- InSe [C2/m, No. 12]: PET-MAD-S 1.6+D3(BJ) (machine-learned potential) minimum optical phonon frequency ω_min at the Γ point (imaginary modes negative) 58.42 cm-1
- CdAl2S4 [P-42m, No. 111], at the lattice parameters of MgAl2S4: DFT-HSE06 minimum optical phonon frequency ω_min at the Γ point (imaginary modes negative) 86.07 cm-1
- SnF2 [C2/m]: rVV10 minimum optical phonon frequency ω_min at the Γ point (imaginary modes negative) -118.9 cm-1
- RbY2InS4 [P-6m2, No. 187], -1% biaxial strain parallel to (11-20): DFT-PBEsol minimum optical phonon frequency ω_min at the Γ point (imaginary modes negative) 45.26 cm-1, average high-frequency dielectric constant 6.638, directionally averaged long-wavelength refractive index 2.576
- TlGa3Al2P6 [P3m1, No. 156]: SevenNet-0 (machine-learned potential) minimum optical phonon frequency ω_min at the Γ point (imaginary modes negative) 29.98 cm-1
- Cr6AlGaN2 [Fm-3m, No. 225]: DFT-PBEsol minimum optical phonon frequency ω_min at the Γ point (imaginary modes negative) 124.3 cm-1
- Hg2SiS4 [I-42m, No. 121]: DFT-PBEsol minimum optical phonon frequency ω_min at the Γ point (imaginary modes negative) 32.32 cm-1, average high-frequency dielectric constant 7.275, directionally averaged long-wavelength refractive index 2.697
- Al2B3P4Sb [R3m, No. 160], at the lattice parameters of Al2B3P4As: PET-OMAD-S (machine-learned potential) minimum optical phonon frequency ω_min at the Γ point (imaginary modes negative) 60.38 cm-1
- MoZn2Ga [P4/mmm]: HSE12s+SOC minimum optical phonon frequency ω_min at the Γ point (imaginary modes negative) 157.4 cm-1
- AgAuBr2Cl2 [P-1, No. 2]: r2SCAN+D3(BJ) minimum optical phonon frequency ω_min at the Γ point (imaginary modes negative) 26.63 cm-1
- Hf2TaMoC4 [I4/mmm]: PET-OMat-S (machine-learned potential) minimum optical phonon frequency ω_min at the Γ point (imaginary modes negative) 118.0 cm-1
- ZnVF6 [R-3m, No. 166]: DFT-PBEsol minimum optical phonon frequency ω_min at the Γ point (imaginary modes negative) -134.8 cm-1
- MgCd2Hg2Se5 [I-4m2, No. 119], uniaxial ε_[110] = -3.6%, ε_⊥ = 0: DFT-HSE06 minimum optical phonon frequency ω_min at the Γ point (imaginary modes negative) 18.76 cm-1
- Ba2HfSe4 [I4/mmm], +1% biaxial strain in the (001) plane: PBEsol+D3(BJ) minimum optical phonon frequency ω_min at the Γ point (imaginary modes negative) -37.97 cm-1
- ordered Cd0.8Hg0.2Se [I-4, No. 82]: PET-OMAD-S (machine-learned potential) minimum optical phonon frequency ω_min at the Γ point (imaginary modes negative) 34.51 cm-1, direction-averaged lattice contribution to the thermal conductivity at room temperature 2.185 W/(m·K), basal-plane (⊥ c) lattice thermal conductivity at room temperature 2.192 W/(m·K), lattice thermal conductivity in the c direction at room temperature 2.171 W/(m·K), mean phonon thermal conductivity κ_ph at room temperature, excluding phonon-isotope scattering 2.199 W/(m·K)
- BaZnO2 [P3121, No. 152], [1-100] axis strained uniaxially by -1%: DFT-HSE06 minimum optical phonon frequency ω_min at the Γ point (imaginary modes negative) 70.46 cm-1
- ordered CaSe0.25Te0.75 [Cmmm, No. 65]: SevenNet-l3i5 (machine-learned potential) minimum optical phonon frequency ω_min at the Γ point (imaginary modes negative) 48.95 cm-1
- Cu3Ga [Fm-3m]: DFT-r2SCAN minimum optical phonon frequency ω_min at the Γ point (imaginary modes negative) 156.6 cm-1
- ReRh2 [Cmcm], at 5 GPa: PET-OMat-S (machine-learned potential) minimum optical phonon frequency ω_min at the Γ point (imaginary modes negative) 93.18 cm-1
- Bi2WO6 [Aea2, No. 41], [010] axis strained uniaxially by -0.75%: DFT-PBEsol minimum optical phonon frequency ω_min at the Γ point (imaginary modes negative) -40.76 cm-1, average high-frequency dielectric constant 6.370, directionally averaged long-wavelength refractive index 2.524
- Hg4CdSe2Te3 [Imm2, No. 44], -0.5% biaxial strain parallel to (010): Stillinger-Weber (force field) minimum optical phonon frequency ω_min at the Γ point (imaginary modes negative) 32.24 cm-1
- RbKMgH4 [I4mm, No. 107], at 20 gigapascals: DFT-r2SCAN minimum optical phonon frequency ω_min at the Γ point (imaginary modes negative) 118.4 cm-1, average high-frequency dielectric constant 3.397, directionally averaged long-wavelength refractive index 1.843, birefringence (n_e − n_o) -0.013
- MoPd4 [I4/m]: DFT-PBEsol minimum optical phonon frequency ω_min at the Γ point (imaginary modes negative) 150.6 cm-1
- BiSeI [P63mc]: r2SCAN+D3(BJ) minimum optical phonon frequency ω_min at the Γ point (imaginary modes negative) 16.13 cm-1
- wulfenite (PbMoO4) [I41/a], at 9 GPa: DFT-r2SCAN minimum optical phonon frequency ω_min at the Γ point (imaginary modes negative) 68.32 cm-1, direction-averaged lattice contribution to the thermal conductivity at room temperature 3.045 W/(m·K), basal-plane (⊥ c) lattice thermal conductivity at room temperature 3.239 W/(m·K), lattice thermal conductivity in the c direction at room temperature 2.657 W/(m·K), mean phonon thermal conductivity κ_ph at room temperature, excluding phonon-isotope scattering 3.053 W/(m·K); vs experiment: PbMoO4 (I41/a) at ambient pressure: thermal conductivity = 1.5 W/(m K) (along c); PbMoO4 (scheelite, I41/a) at ambient pressure: thermal conductivity = 1.5 W/(m K) (single crystal, 298 K)
- BeHg7SSe7 [P3m1, No. 156]: DFT-r2SCAN minimum optical phonon frequency ω_min at the Γ point (imaginary modes negative) 13.01 cm-1
- rhombohedral Ba2BiSbO6, at the lattice parameters of Sr2BiSbO6: DFT-PBEsol minimum optical phonon frequency ω_min at the Γ point (imaginary modes negative) 51.85 cm-1
- HfCrSi2C4 [P3m1, No. 156]: DFT-PBEsol minimum optical phonon frequency ω_min at the Γ point (imaginary modes negative) 48.23 cm-1
- W2ZnO4 [Fd-3m, No. 227]: DFT-r2SCAN minimum optical phonon frequency ω_min at the Γ point (imaginary modes negative) -399.1 cm-1
- cubic ZrN, +2.25% shear, axes [001] and [110]: DFT-HSE06 minimum optical phonon frequency ω_min at the Γ point (imaginary modes negative) 504.6 cm-1
- Ag2In [Cmcm, No. 63], +1.5% biaxial strain parallel to (001): DFT-PBEsol (remark: doubtful: the k-mesh, or the interpolation on it, may be too coarse) minimum optical phonon frequency ω_min at the Γ point (imaginary modes negative) 66.92 cm-1
- AgCuCdSiTe4 [I-4, No. 82]: PET-OMat-S (machine-learned potential) minimum optical phonon frequency ω_min at the Γ point (imaginary modes negative) 32.86 cm-1